First-principles data

## tetragonal NbW₂CrP₂ in P4mm, #99, Nb-site Hf (Hf_{Nb}), on 1 of 4 sublattice sites
PBE results
remark: doubtful: the cell, or its vacuum, may be too small for this result
mean dopant-site bond length (CN = 14): 2.865 angstrom